Calculated properties

With r2SCAN ΔSCF on r2SCAN+rVV10 geometries, we obtain for a surface Zn atom (bonded to 4 O; 1.2 Å below the adsorbate-free surface's top heavy atom) beside intact adsorbed iPrOH on hydroxylated (0001) surface of wurtzite ZnO with 5.6 bridging OH groups per nm² (surface concentration Γ = 0.92 nm⁻²) (remark: the slab has an unscreened polarization field; the slab's own field lowers the top's lines by roughly 0.2 eV against the substrate's; at best metastable, as a reacted form is lower; a bond of the surface opens) a core-level Zn 2p3/2 binding-energy shift (relative to the substrate's own line) of 0.14 eV and an initial-state part of the Zn 2p3/2 shift (relative to the substrate's own line) of -0.08 eV.
Calculations on a Zn atom (in HOZn; bonded to O, and to 2 O of the surface) of the adsorbed product of the step O-ZnEt* + H2O → O-Zn(OH)* + C2H6 (earlier: ZnEt2 binds at O-H and loses Et as C2H6) on hydroxylated rutile SnO2(110) slab, 4.7 terminal OH and 4.7 μ-OH per nm² (surface concentration Γ = 0.78 nm⁻²) with HSE06 ΔSCF on r2SCAN+rVV10 geometries (remark: not checked against measurements; the product may have lower forms) yield a core-level Zn 2p3/2 binding-energy shift (relative to Zn bonded to 2 C in gaseous ZnEt2) of -0.79 eV.
Calculations on a surface Zn atom (bonded to 3 S, and to Cl of the adsorbate; 0.3 Å below the adsorbate-free surface's top heavy atom) beside intact adsorbed SiMe3Cl on bare zinc-blende ZnS(110) (surface concentration Γ = 0.82 nm⁻²) with r2SCAN ΔSCF on r2SCAN+rVV10 geometries (remark: its lab check passed, but had no case like this) yield a core-level Zn 2p3/2 binding-energy shift (relative to the substrate's own line) of 0.06 eV, an initial-state part of the Zn 2p3/2 shift (relative to the substrate's own line) of -0.19 eV and a final-state (screening) part of the Zn 2p3/2 shift (relative to the substrate's own line) of 0.25 eV.